{"formula": "KCrTe2", "sg": "R-3m", "xc": "r²SCAN+rVV10", "cell volume per atom [Å^3/atom]": 29.0}
{"formula": "Ba2NbMoO6", "sg": "Fm-3m", "xc": "HSE06", "cell volume per atom [Å^3/atom]": 13.6}
{"formula": "ScFeRh2", "sg": "Fm-3m", "xc": "r²SCAN", "cell volume per atom [Å^3/atom]": 14.8}
{"formula": "Zn2OS", "sg": "I-42d", "xc": "r²SCAN+rVV10", "cell volume per atom [Å^3/atom]": 15.1}